[r2SCAN + a Boltzmann size-effect model] γ-TiCu, (101) single crystal, in-plane transport perpendicular to [010], fully diffuse surface scattering (p = 0) (remark: not checked against measurements; its bulk resistivity comes from a calculation that missed its lab check): thin-film resistivity at 295 K (5 nm thick) = 39.9 μΩ cm, thin-film resistivity at 295 K (10 nm thick) = 31.6 μΩ cm, thin-film resistivity at 295 K (20 nm thick) = 27.6 μΩ cm
[PBEsol + a Boltzmann size-effect model] full-Heusler ScNi2In, orientation-averaged, single crystal, diffuse surface scattering (p = 0) (remark: not checked against measurements; its bulk resistivity comes from a calculation that missed its lab check): thin-film resistivity at 295 K (5 nm thick) = 23.5 μΩ cm, thin-film resistivity at 295 K (10 nm thick) = 18.5 μΩ cm, thin-film resistivity at 295 K (20 nm thick) = 16.1 μΩ cm, thin-film resistivity at 295 K (50 nm thick) = 14.7 μΩ cm
[r2SCAN + a Boltzmann size-effect model] LuRh3B2 in P6/mmm, #191, J ∥ [-12-10] on (10-11), single crystal, Fuchs-Sondheimer-type diffuse surfaces with p = 0 (remark: not checked against measurements; its bulk resistivity comes from a calculation that missed its lab check): thin-film resistivity at 295 K (5 nm thick) = 139 μΩ cm, thin-film resistivity at 295 K (10 nm thick) = 113 μΩ cm, thin-film resistivity at 295 K (20 nm thick) = 100 μΩ cm
[r2SCAN + a Boltzmann size-effect model] YCu2Si2 in I4/mmm, #139, (001) single crystal, in-plane transport perpendicular to [100], fully diffuse surface scattering (p = 0) (remark: not checked against measurements; its bulk resistivity comes from a calculation that missed its lab check): thin-film resistivity at 295 K (5 nm thick) = 19.4 μΩ cm, thin-film resistivity at 295 K (10 nm thick) = 15.3 μΩ cm, thin-film resistivity at 295 K (20 nm thick) = 12.8 μΩ cm
[r2SCAN + a Boltzmann size-effect model] CrB-type HfAl in Cmcm, #63, (100) single crystal, in-plane transport perpendicular to [001], fully diffuse surface scattering (p = 0) (remark: not checked against measurements; its bulk resistivity comes from a calculation that missed its lab check): thin-film resistivity at 295 K (5 nm thick) = 67.7 μΩ cm, thin-film resistivity at 295 K (10 nm thick) = 55.9 μΩ cm, thin-film resistivity at 295 K (20 nm thick) = 49.6 μΩ cm
[r2SCAN + a Boltzmann size-effect model] CsCl-type PdCu, (001) single crystal, in-plane transport perpendicular to [100], fully diffuse surface scattering (p = 0) (remark: not checked against measurements; its bulk resistivity comes from a calculation that missed its lab check): thin-film resistivity at 295 K (5 nm thick) = 20.1 μΩ cm, thin-film resistivity at 295 K (10 nm thick) = 12.4 μΩ cm, thin-film resistivity at 295 K (20 nm thick) = 8.08 μΩ cm
[r2SCAN + a Boltzmann size-effect model] PdBi in P63/mmc, #194, (10-10) single crystal, in-plane transport perpendicular to [-12-10], fully diffuse surface scattering (p = 0) (remark: not checked against measurements; its bulk resistivity comes from a calculation that missed its lab check): thin-film resistivity at 295 K (5 nm thick) = 24.9 μΩ cm, thin-film resistivity at 295 K (10 nm thick) = 19.4 μΩ cm, thin-film resistivity at 295 K (20 nm thick) = 16.0 μΩ cm
[r2SCAN + a Boltzmann size-effect model] C49 HfSi2 in Cmcm, #63, (001) single crystal, in-plane transport perpendicular to [100], fully diffuse surface scattering (p = 0) (remark: not checked against measurements; its bulk resistivity comes from a calculation that missed its lab check): thin-film resistivity at 295 K (5 nm thick) = 82.2 μΩ cm, thin-film resistivity at 295 K (10 nm thick) = 60.9 μΩ cm, thin-film resistivity at 295 K (20 nm thick) = 48.7 μΩ cm
[PBEsol + a Boltzmann size-effect model] B20 RhSi, orientation-averaged, single crystal, diffuse surface scattering (p = 0) (remark: not checked against measurements; its bulk resistivity comes from a calculation that missed its lab check; leaves out conduction by topological surface states): thin-film resistivity at 295 K (5 nm thick) = 141 μΩ cm, thin-film resistivity at 295 K (10 nm thick) = 105 μΩ cm, thin-film resistivity at 295 K (20 nm thick) = 84.7 μΩ cm, thin-film resistivity at 295 K (50 nm thick) = 71.8 μΩ cm
[RPBE + a Boltzmann size-effect model] Heusler ScCu2In, orientation-averaged, single crystal, diffuse surface scattering (p = 0) (remark: not checked against measurements; its bulk resistivity comes from a calculation that missed its lab check): thin-film resistivity at 295 K (5 nm thick) = 29.5 μΩ cm, thin-film resistivity at 295 K (10 nm thick) = 22.6 μΩ cm, thin-film resistivity at 295 K (20 nm thick) = 19.0 μΩ cm, thin-film resistivity at 295 K (50 nm thick) = 16.9 μΩ cm
[r2SCAN + a Boltzmann size-effect model] D022 NbPd3 in I4/mmm, #139, J ∥ [100] on (001), single crystal, Fuchs-Sondheimer-type diffuse surfaces with p = 0 (remark: not checked against measurements; its bulk resistivity comes from a calculation that missed its lab check): thin-film resistivity at 295 K (5 nm thick) = 21.7 μΩ cm, thin-film resistivity at 295 K (10 nm thick) = 16.8 μΩ cm, thin-film resistivity at 295 K (20 nm thick) = 14.0 μΩ cm
[r2SCAN + a Boltzmann size-effect model] Rh in Fm-3m, (111) top surface, current along [10-1], single crystal with fully diffuse surfaces: thin-film resistivity at 295 K (5 nm thick) = 6.87 μΩ cm, thin-film resistivity at 295 K (10 nm thick) = 5.73 μΩ cm, thin-film resistivity at 295 K (20 nm thick) = 5.11 μΩ cm
[r2SCAN + a Boltzmann size-effect model] Heusler Rh2CuSn, J ∥ [1-10] on (110), single crystal, Fuchs-Sondheimer-type diffuse surfaces with p = 0 (remark: not checked against measurements; its bulk resistivity comes from a calculation that missed its lab check): thin-film resistivity at 295 K (5 nm thick) = 11.1 μΩ cm, thin-film resistivity at 295 K (10 nm thick) = 8.11 μΩ cm, thin-film resistivity at 295 K (20 nm thick) = 6.40 μΩ cm
[r2SCAN + a Boltzmann size-effect model] Au2Be in I4/mmm, #139, (101) single crystal, in-plane transport perpendicular to [010], fully diffuse surface scattering (p = 0) (remark: not checked against measurements; its bulk resistivity comes from a calculation that missed its lab check): thin-film resistivity at 295 K (5 nm thick) = 15.4 μΩ cm, thin-film resistivity at 295 K (10 nm thick) = 12.0 μΩ cm, thin-film resistivity at 295 K (20 nm thick) = 10.1 μΩ cm
[r2SCAN + a Boltzmann size-effect model] AuCd-type MoPt, (111) single crystal, in-plane transport perpendicular to [1-10], fully diffuse surface scattering (p = 0) (remark: not checked against measurements; its bulk resistivity comes from a calculation that missed its lab check): thin-film resistivity at 295 K (5 nm thick) = 49.9 μΩ cm, thin-film resistivity at 295 K (10 nm thick) = 39.7 μΩ cm, thin-film resistivity at 295 K (20 nm thick) = 34.3 μΩ cm
[RPBE + a Boltzmann size-effect model] hcp Mg in P63/mmc, #194, orientation-averaged, single crystal, diffuse surface scattering (p = 0): thin-film resistivity at 295 K (5 nm thick) = 12.5 μΩ cm, thin-film resistivity at 295 K (10 nm thick) = 8.61 μΩ cm, thin-film resistivity at 295 K (20 nm thick) = 6.41 μΩ cm, thin-film resistivity at 295 K (50 nm thick) = 4.97 μΩ cm
[r2SCAN + a Boltzmann size-effect model] L12 Ni3Si, J ∥ [001] on (110), single crystal, Fuchs-Sondheimer-type diffuse surfaces with p = 0 (remark: not checked against measurements; its bulk resistivity comes from a calculation that missed its lab check): thin-film resistivity at 295 K (5 nm thick) = 57.6 μΩ cm, thin-film resistivity at 295 K (10 nm thick) = 46.8 μΩ cm, thin-film resistivity at 295 K (20 nm thick) = 41.0 μΩ cm
[r2SCAN + a Boltzmann size-effect model] CaNi2Ge2 in I4/mmm, #139, J ∥ [010] on (100), single crystal, Fuchs-Sondheimer-type diffuse surfaces with p = 0 (remark: not checked against measurements; its bulk resistivity comes from a calculation that missed its lab check): thin-film resistivity at 295 K (5 nm thick) = 29.3 μΩ cm, thin-film resistivity at 295 K (10 nm thick) = 24.2 μΩ cm, thin-film resistivity at 295 K (20 nm thick) = 21.6 μΩ cm
[r2SCAN + a Boltzmann size-effect model] tetragonal SnP, J ∥ [010] on (101), single crystal, Fuchs-Sondheimer-type diffuse surfaces with p = 0 (remark: not checked against measurements; its bulk resistivity comes from a calculation that missed its lab check): thin-film resistivity at 295 K (5 nm thick) = 18.3 μΩ cm, thin-film resistivity at 295 K (10 nm thick) = 12.1 μΩ cm, thin-film resistivity at 295 K (20 nm thick) = 8.87 μΩ cm
[PBEsol + a Boltzmann size-effect model] MgAg2Zn in Fm-3m, #225, orientation-averaged, single crystal, diffuse surface scattering (p = 0) (remark: not checked against measurements; its bulk resistivity comes from a calculation that missed its lab check): thin-film resistivity at 295 K (5 nm thick) = 12.5 μΩ cm, thin-film resistivity at 295 K (10 nm thick) = 8.80 μΩ cm, thin-film resistivity at 295 K (20 nm thick) = 6.76 μΩ cm, thin-film resistivity at 295 K (50 nm thick) = 5.47 μΩ cm
[r2SCAN + a Boltzmann size-effect model] fcc Cu, (110) single crystal, in-plane transport perpendicular to [1-10], fully diffuse surface scattering (p = 0): thin-film resistivity at 295 K (5 nm thick) = 9.11 μΩ cm, thin-film resistivity at 295 K (10 nm thick) = 5.59 μΩ cm, thin-film resistivity at 295 K (20 nm thick) = 3.65 μΩ cm
[r2SCAN + a Boltzmann size-effect model] Ni2B in I4/mcm, #140, J ∥ [11-1] on (101), single crystal, Fuchs-Sondheimer-type diffuse surfaces with p = 0 (remark: not checked against measurements; its bulk resistivity comes from a calculation that missed its lab check): thin-film resistivity at 295 K (5 nm thick) = 17.3 μΩ cm, thin-film resistivity at 295 K (10 nm thick) = 13.0 μΩ cm, thin-film resistivity at 295 K (20 nm thick) = 10.7 μΩ cm
[r2SCAN + a Boltzmann size-effect model] Li2AuIn in F-43m, #216, (001) single crystal, in-plane transport perpendicular to [110], fully diffuse surface scattering (p = 0) (remark: not checked against measurements; its bulk resistivity comes from a calculation that missed its lab check): thin-film resistivity at 295 K (5 nm thick) = 19.0 μΩ cm, thin-film resistivity at 295 K (10 nm thick) = 14.1 μΩ cm, thin-film resistivity at 295 K (20 nm thick) = 11.4 μΩ cm
[r2SCAN + a Boltzmann size-effect model] CrB-type NiB, J ∥ [100] on (010), single crystal, Fuchs-Sondheimer-type diffuse surfaces with p = 0 (remark: not checked against measurements; its bulk resistivity comes from a calculation that missed its lab check): thin-film resistivity at 295 K (5 nm thick) = 21.9 μΩ cm, thin-film resistivity at 295 K (10 nm thick) = 17.3 μΩ cm, thin-film resistivity at 295 K (20 nm thick) = 14.5 μΩ cm